First-principles data

compound	symmetry	system	method	remark	result
Si2CN4	Aea2	Pd-on-Si substitution	G₀W₀@r2SCAN + r2SCAN relaxation energies	less sure for a partly filled d or f shell; the host's gap may be too narrow; not converged with the cell's size; not checked against measurements	transition level above valence band (0/-1) 2.17 eV
tetragonal PbTiO3	P4mm	Ir-on-Ti substitution	r2SCAN with HSE06 band edges	spin-orbit coupling matters here, and is left out; less sure for a partly filled d or f shell; the host's gap is unsure	transition level above valence band (+2/+1) 0.64 eV; transition level below conduction band (+2/+1) 2.42 eV; transition level above valence band (+1/0) 1.09 eV; transition level below conduction band (+1/0) 1.97 eV; transition level above valence band (0/-1) 1.35 eV; transition level below conduction band (0/-1) 1.70 eV
ordered Hf0.5Zr0.5O2	Pc	Ta-on-Hf substitution complexed with a H interstitial defect, spin-polarized, total moment 1 μB at charge state -1 and 0 μB at charge state -2, not the lowest-energy structure but a metastable one at charge state -2	HSE06 hybrid DFT	-	transition level above valence band (-1/-2) 5.16 eV; transition level below conduction band (-1/-2) 0.46 eV
ordered Ga0.5Al0.5Sb	P-4m2	Bi-on-Al substitution, alloy with ordered site occupancies	G₀W₀@r2SCAN + r2SCAN+rVV10 relaxation energies	spin-orbit coupling matters here, and is left out; not converged with the cell's size; not checked against measurements	transition level above valence band (+1/0) 0.63 eV
galena (PbS)	Fm-3m	Sb-on-S substitution	HSE06 + a hydrogenic model with r2SCAN's band mass	spin-orbit coupling matters here, and is left out; this method missed its lab check	transition level above valence band (0/-1) 0.00 eV; transition level below conduction band (0/-1) 0.80 eV
4H-SiC	P6_3mc	vanadium-on-Si substitution, ground-state configuration in each charge state	DD-r2SCAN	not checked against measurements	transition level above valence band (0/-1) 2.07 eV; pressure coefficient of the transition level's height above the valence band (0/-1) 16 meV/GPa; pressure coefficient of the transition level's depth below the conduction band (0/-1) -13 meV/GPa
α-quartz SiO2	P3221	Al on Si's site next to interstitial Li, in its lowest form at each charge	DD-r2SCAN	not checked against measurements	transition level above valence band (+1/0) 1.99 eV; pressure coefficient of the transition level's height above the valence band (+1/0) 17 meV/GPa; pressure coefficient of the transition level's depth below the conduction band (+1/0) 111 meV/GPa
c-Si	-	substitutional C dopant complexed with a substitutional In dopant, M_tot = 1 μ_B at q = 0, M_tot = 0 μ_B at q = -1	HSE06 hybrid DFT	depends on the cell's size	transition level above valence band (0/-1) 0.09 eV; transition level below conduction band (0/-1) 1.05 eV
extra Tl atom in amorphous fluorosilicate glass (SiOF) with 7% F	-	ground-state site in each structural model, averaged over models	PBEsol on r2SCAN geometries	not checked against measurements; the glass is a bond-switching model	transition level above valence band (+1/0) 5.06 eV
ZrSiO4	I4_1/amd	Be-on-Si substitution	HSE06 hybrid DFT	the host's gap may be too narrow	transition level above valence band (-1/-2) 1.58 eV; transition level below conduction band (-1/-2) 4.88 eV
w-AlN	-	Sc-on-Al substitution complexed with a H interstitial defect, spin-polarized, total moment 0 μB at charge state +1 and 1 μB at charge state 0, not the lowest-energy structure but a metastable one at charge state +1	HISS	one charge is never the lowest (negative U); this method missed its lab check	transition level above valence band (+1/0) 4.42 eV; transition level below conduction band (+1/0) 2.20 eV
ordered AlSb0.75As0.25	P-43m	K-on-Al substitution, alloy with ordered site occupancies	HSE06 hybrid DFT	spin-orbit coupling matters here, and is left out; a charge may not be stable	transition level above valence band (0/-1) 0.45 eV; transition level below conduction band (0/-1) 0.98 eV
CdI2-type HfS2	-	Pd interstitial defect	HSE06 hybrid DFT	a lower state may be missing; less sure for a partly filled d or f shell; a charge may not be stable; this method missed its lab check	transition level above valence band (+2/+1) 0.60 eV; transition level below conduction band (+2/+1) 1.26 eV; transition level above valence band (+1/0) 0.76 eV; transition level below conduction band (+1/0) 1.10 eV
monoclinic ZrO2	P2_1/c	N interstitial defect, M_tot = 0 μ_B at q = -1, M_tot = 1 μ_B at q = -2	HSE06 hybrid DFT	one charge is never the lowest (negative U)	transition level above valence band (-1/-2) 4.59 eV; transition level below conduction band (-1/-2) 0.70 eV
rutile TiO2	P42/mnm	Co on Ti's site, net spin 2 μB at charge +1 and 1 μB at charge 0	HSE06 hybrid DFT	one charge is never the lowest (negative U); the same atoms are lower as another defect; depends on the cell's size; the host itself traps this carrier about as well	transition level above valence band (+1/0) 0.49 eV; transition level below conduction band (+1/0) 2.93 eV
MgZnO2	Pmc21	Ir on Zn's site, an ordered alloy	DD-RSH-CAM	spin-orbit coupling matters here, and is left out; less sure for a partly filled d or f shell; the host's gap may be too wide	transition level above valence band (0/-1) 5.51 eV; transition level below conduction band (0/-1) 0.22 eV
baddeleyite-type HfO2	-	Sr-on-Hf substitution complexed with a Ta-on-Hf substitution, ground-state configuration in each charge state	r2SCAN meta-GGA	not checked against measurements	transition level above valence band (-1/-2) 4.27 eV; pressure coefficient of the transition level's height above the valence band (-1/-2) 18 meV/GPa; pressure coefficient of the transition level's depth below the conduction band (-1/-2) -12 meV/GPa
hexagonal La2O3	-	Ni-on-La substitution, M_tot = 6 μ_B at q = +3, M_tot = 5 μ_B at q = +2	DD-r2SCAN	the same atoms are lower as another defect; the spin is unsure; the host itself traps this carrier about as well	transition level above valence band (+3/+2) 0.99 eV; transition level below conduction band (+3/+2) 5.04 eV
single F-for-S substitution in a freestanding 2H-MoS2 monolayer strained in plane to εxx = εyy = −2%	-	-	HSE06 hybrid DFT	such values missed their lab check	transition level above valence band (+1/0) 1.20 eV; transition level below conduction band (+1/0) 1.30 eV; transition level relative to the vacuum level (+1/0) -5.08 eV; transition level above valence band (0/-1) 2.32 eV; transition level below conduction band (0/-1) 0.18 eV; transition level relative to the vacuum level (0/-1) -3.96 eV
alpha-Al2O3	R-3c	Mn on Al's site, net spin 3 μB at charge +1 and 4 μB at charge 0	HISS	this method missed its lab check	transition level above valence band (+1/0) 2.87 eV; transition level below conduction band (+1/0) 6.58 eV
wurtzite BeO	P6_3mc	Pt-on-Be substitution	r2SCAN with HSE06 band edges	spin-orbit coupling matters here, and is left out; less sure for a partly filled d or f shell; an unsure finite-size correction; the host's gap may be too narrow	transition level above valence band (+2/+1) 1.83 eV; transition level below conduction band (+2/+1) 7.73 eV; transition level above valence band (-2/-4) 8.29 eV; transition level below conduction band (-2/-4) 1.27 eV
wurtzite GaN	-	Mn-on-Ga substitution complexed with a Sn-on-Ga substitution, ground-state configuration in each charge state	DD-r2SCAN	not checked against measurements	transition level above valence band (+1/0) 1.43 eV; pressure coefficient of the transition level's height above the valence band (+1/0) 15 meV/GPa; pressure coefficient of the transition level's depth below the conduction band (+1/0) 23 meV/GPa
rhombohedral LaAlO3	R-3c	Cr on Al's site, net spin 1 μB at charge +2 and 2 μB at charge +1	r2SCAN meta-GGA	this method missed its lab check	transition level above valence band (+2/+1) 0.28 eV; transition level below conduction band (+2/+1) 4.11 eV
cubic GaP	-	Sn-on-P substitution, M_tot = 1 μ_B at q = 0, M_tot = 0 μ_B at q = -1	HISS	this method missed its lab check	transition level above valence band (0/-1) 0.68 eV; transition level below conduction band (0/-1) 1.86 eV